First-principles data

Nb2Ru (I4/mcm) / DFT (LDA) / density of states N(E) averaged over approximately E_F ± 0.2 eV: 1.054 states/eV per atom